Computed values

Formula; Case; Functional; Remark; Relative enthalpy ΔH at 298 K (isolated reactants taken as zero) [kJ mol⁻¹]
the product complex of the gas-phase ligand exchange W(CH3)F5 + Al(CH3)3 → W(CH3)2F4 + Al(CH3)2F; singlet; r2SCAN-D4//ωB97X-D3(BJ); not checked against measurements; -193.4
entrance-channel complex of the gas-phase CoCl2 + CH3OH → Co(CH3O)Cl + HCl protolysis; 2S + 1 = 4; PW6B95-D3(BJ)//ωB97X-D3(BJ); not checked against measurements; -85.5